First-principles data

PBEsol predicts that a 4-atom gold cluster adsorbed on θ-TaN(0001) whose next N sites are all filled by NH (lowest-lying isomer found, unreacted with the support) (remark: the same calculation in r2SCAN+rVV10 missed its lab check; a larger cell may hold a lower, longer shape; an idealized termination) has a cluster binding energy per atom vs. separated adatoms on the surface (positive = bound) of 0.86 eV, an E_detach (one atom to an isolated adatom) of 1.18 eV, an E/atom above the bulk metal of 1.51 eV, a binding energy per atom relative to free atoms (positive = bound) of 2.22 eV and an energy cost of dividing into two surface-bound clusters with 2 and 2 atoms of 1.21 eV.
r²SCAN gives an O atom (bonded to 3 In and 1 Ga; 3.38 Å from the defect) at an O vacancy holding one H (charge -1; as H on metal; the missing O was bonded to 2 In, 1 Ga and 1 Zn; nearest metals Zn at 1.9 Å, Ga at 2.0 Å, In at 2.1 Å, In at 2.4 Å and Ga at 3.4 Å) in a-In–Ga–Zn–O with cation ratio In:Ga:Zn = 3:1:2 (remark: not checked against measurements; a learned potential made the glass; it may ionize in a larger cell; metals trap two of the electrons, and in HSE06 such forms are almost never as stable as charge +1; without the cell's charged background, about 0.2 eV higher per unit of positive charge; with the core hole its sign may differ) an initial-state O 1s core-level shift (CLS) from the mean O binding energy in the defect-free film of 0.27 eV and an initial-state chemical shift of the O 1s XPS binding energy from the same atom's defect-free value of 0.08 eV.
r2SCAN+rVV10 predicts that HI adsorbed on bare W(110) (coverage 0.88 per nm², intact) (remark: at best metastable, as a reacted form is lower in r2SCAN+rVV10) has a deformation energy of the surface of 0.07 eV, an E_def(adsorbate) of 0.07 eV, an interaction energy between the deformed adsorbate and the deformed surface of -1.12 eV, an Ec^nl contribution to E_ads of -0.31 eV, an adsorption-induced change in zero-point energy of 0.03 eV and a highest-frequency harmonic mode of the adsorbate of 1686 cm⁻¹.
r2SCAN+rVV10//rev-vdW-DF2 gives Mo(NH)F* → MoF* + NH* on the Mo/N-terminated β-Mo2N(001) surface (remark: the same calculation in rev-vdW-DF2 missed its lab check; the barrier may be far too high, as the path may not begin at the reactant's lowest pose) a barrier height from the adsorbed reactant to the transition state of 1.33 eV.
HSE06-D3(BJ)//r2SCAN+rVV10 predicts that tricarbonyl(trimethylenemethane)ruthenium adsorbed on a full inhibitor layer of bis(dimethylamino)dimethylsilane (bound by SiMe2(NMe2)2 + H* → SiC4H12N* + C2H7N; 2.0 per nm²) on amorphous TiO2 with 4.1 OH per nm² (1.46 nm² cell) (remark: not checked against measurements; one patch of a glass that a learned potential made) has a molecular adsorption energy (negative if bound) of -0.67 eV.
r²SCAN gives an In atom (neighbours O at 2.05, 2.07, 2.07 and 2.10 Å; nearest metal Ga at 2.98 Å; 2.12 Å from the defect) at an O vacancy (charge +2; the missing O was bonded to 4 In; nearest metals In at 2.1 Å, In at 2.2 Å, In at 2.6 Å, In at 2.9 Å and In at 3.5 Å) in a-In–Ga–Zn–O with cation ratio In:Ga:Zn = 2:1:1 (remark: not checked against measurements; a learned potential made the glass; without the cell's charged background, about 0.2 eV higher per unit of positive charge; with the core hole its sign may differ) an initial-state In 1s core-level shift (CLS) from the mean In binding energy in the defect-free film of 0.29 eV and an initial-state chemical shift of the In 1s XPS binding energy from the same atom's defect-free value of 0.42 eV.
r2SCAN on r2SCAN+rVV10 geometries gives the reaction Si-C + H2O → Si-OH + H-C of one molecule with one Si-C bond in amorphous SiCN:H dielectric whose H atomic fraction is 21% (represented by Si46N32C26H28) (min. found across such bonds) (remark: the same calculation in r2SCAN+rVV10 missed its lab check on reaction energies; the glass is a bond-switching model; this glass's gap and easiest reactions may be those of defects) a net reaction energy E_rxn (reference: molecule in vacuum and empty glass matrix, negative values favorable) of -1.61 eV.
r2SCAN+rVV10//rev-vdW-DF2 gives the reaction Ru(cyclo[CCHCHCHCH])(Cp)* → Ru(Cp)* + cyclo[CCHCHCHCH]* on Ru(10-15) (remark: this method puts whole depositions too far uphill) a reaction energy for separately adsorbed reactants and products of -1.16 eV.